Formula  Symmetry  Case  Method  Remark  Result
Ga2TeSe  P-6m2, #187  -  BLYP+D3(BJ)  doubtful: it relaxed to a cell whose proportions differ from the given one's by over 8%  second-order elastic constant C44 17.03 GPa; νH 0.252
Co3Pt4Cu5  P3m1  on the lattice of Co3Ag4Cu5  SevenNet-0 (machine-learned potential)  -  second-order elastic constant C44 17.85 GPa; νH 0.381; longitudinal acoustic velocity (polycrystalline average) 3.824 km/s; transverse acoustic velocity vT in polycrystalline form 1.675 km/s; Debye temperature from elastic constants 234.1 K